Calculated properties

At the DFT (r2SCAN) level, Tm4Ir7Ge6 (Im-3m) shows a transport spin polarisation P_t (negative for minority spin) of 0.00 %, a minimum plasma frequency over all directions of 2.63 eV, a maximum plasma frequency over all directions of 2.63 eV, a resistivity–mean free path product of 29.6 10⁻¹⁶ Ω m², a resistivity–mean free path product along the most favorable axis of 29.6 10⁻¹⁶ Ω m² and a ρ_0λ along the worst transport axis of 29.6 10⁻¹⁶ Ω m². At the DFT (r2SCAN) level, D019 PtCo3 shows a transport spin polarisation P_t (negative for minority spin) of 78 %, a minimum plasma frequency over all directions of 5.38 eV, a maximum plasma frequency over all directions of 6.27 eV, a resistivity–mean free path product of 11.4 10⁻¹⁶ Ω m², a resistivity–mean free path product along the most favorable axis of 9.1 10⁻¹⁶ Ω m² and a ρ_0λ along the worst transport axis of 13.1 10⁻¹⁶ Ω m².